Calculated properties

| Crystal | Case | Theory | Remark | Solute segregation energy to the energetically preferred site from a substitutional site in bulk RuAl (negative if bound) [eV] |
|---|---|---|---|---|
| Zn_Ru at the Σ5 (310)[001] STGB of CsCl-type RuAl | A = 0.84 nm² per solute | r2SCAN | not checked against measurements | -0.52 |